According to r²SCAN, B trapped at a vacancy of Al in Ni2Al3 (space group P-3m1) (the lowest of the inequivalent Al sites, B next to 6 Ni and 6 Al) has a vibrational energy ħω of B in the fixed host (lowest of three modes) of 22 meV, a vibrational energy ħω of B in the fixed host (middle of three modes) of 35 meV and a vibrational energy ħω of B in the fixed host (highest of three modes) of 35 meV.